| formula | symmetry | system | method | result | lab value |
|---|---|---|---|---|---|
| Li14Si3O13 | C2/c | - | r²SCAN | density ρ 2.34 g/cc; formation energy with respect to competing phases 43 meV atom⁻¹; cohesive energy (E_coh) 4.89 eV/atom | - |
| intermetallic LaNi2Sn2 | P4/nmm | - | r²SCAN | density ρ 8.08 g/cc; formation energy with respect to competing phases -14 meV atom⁻¹; cohesive energy (E_coh) 4.53 eV/atom; N(EF) 0.63 per eV per atom | - |
| MnGeF8 | Imm2 | - | r2SCAN+U | density ρ 4.13 g/cc; formation energy with respect to competing phases 24 meV atom⁻¹ | - |
| beryllium scandium fluoride Be2ScF7 | R-3 | - | r²SCAN | density ρ 2.12 g/cc; formation energy with respect to competing phases 10 meV atom⁻¹; cohesive energy (E_coh) 5.57 eV/atom | - |
| Lu2ZnP2S | R3m | - | r2SCAN+rVV10 | G 52 GPa; E 130 GPa | - |
| BaAu2SiS4 | I222 | - | r2SCAN+rVV10 | E_form -0.98 eV/atom | - |
| zirconium phosphide ZrP2 | Pa-3 | - | GGA-PBE | net magnetization 0.00 μB per atom | - |
| zirconium antimonide Zr10Sb7 | P-31m | without spin polarization | r²SCAN | atomic volume 22.4 Å^3/atom | - |
| rubidium nickel oxide Rb5Ni4O9 | Imm2 | - | r²SCAN | E_form -1.24 eV/atom | - |
| Fe2CoRh | Fm-3m | - | GGA-PBE | density ρ 8.99 g/cc; formation energy with respect to competing phases 43 meV atom⁻¹; cohesive energy (E_coh) 5.16 eV/atom; N(EF) 0.96 per eV per atom | - |
| calcium titanium fluoride CaTiF5 | C2/c | - | r2SCAN+U | E_form -3.93 eV/atom | - |
| sodium barium iron oxide NaBaFe2O6 | P4/mmm | transition: Curie | PBE force theorem | Curie–Weiss temperature from the magnetic force theorem 316 K | - |
| CdI2-type VCl2 | P-3m1 | - | r²SCAN | density ρ 3.00 g/cc; formation energy with respect to competing phases -193 meV atom⁻¹; cohesive energy (E_coh) 4.14 eV/atom | density 3.09 g/cm³ (hexagonal), cohesive energy 3.98 eV per atom (heats of formation) |
| thallium indium chloride Tl3InCl6 | R-3 | - | HSEsol | calculated Eg (direct) 4.21 eV; density ρ 5.01 g/cc; formation energy with respect to competing phases 15 meV atom⁻¹ | - |
| LaCrOSe2 | Pnma | - | HSE | calculated Eg (direct) 1.74 eV | - |
| manganese iron fluoride MnFeF6 | I4/mmm | - | r2SCAN+U | calculated band gap 1.49 eV | - |
| intermetallic LuZrBi | I4/mmm | - | r²SCAN | net magnetization 0.00 μB per atom | - |
| TlNO2 | P2_1 | - | GGA-PBEsol | E_form -0.45 eV/atom | TlNO2 (cubic, Pm-3m): formation enthalpy -142 kJ/mol (298 K) |
| SrMn2P2F | I4/mmm | - | HSE | Eg^HSE06 0.22 eV | - |
| Na4PtCrSe4 | P21 | - | GGA-PBE | net magnetization 0.00 μB per atom | - |
| RbYSe2 | R-3m | - | HSEsol | net magnetization 0.00 μB per atom | - |
| lithium barium arsenide Li2BaAs2 | I4/mmm | - | r²SCAN | E_form -1.03 eV/atom | - |
| CI6Cl3 | Cm | - | r2SCAN+D4 | net magnetization 0.00 μB per atom | - |
| manganese niobium oxide MnNb3O6 | Immm | - | GGA-PBE | net magnetization 0.00 μB per atom | - |